DFT results

W2C [P-31m], dilute Cu solute | DFT-r2SCAN (remark: it replaces W; with a chemical potential of 0.0 eV for the replaced atom) | heat of solution with respect to the pure elemental solute: 1.08 eV